When the (101̄0) face of Sc₄AgCu₂Ga (R3̄m) (d_slab = 5.4 Å) is calculated with HSE06 (remark: doubtful: it includes the strain energy of another functional's geometry), the surface energy is 1.46 J/m².
When HfTiAsP (P6̄m2) is calculated with HSE06 (remark: doubtful: it includes the strain energy of another functional's geometry), the formation energy is -1.30 eV per atom.
When Sr₂Bi₂Cu₂S₄TeSe (Amm2) is calculated with r2SCAN, the volume is 25.4 Å³ per atom.
We ran r2SCAN on the (101̄0) face of La₃Pd₂NiSn₃ (P6̄2m) (d_slab = 19.7 Å) and found that its surface energy is 1.10 J/m².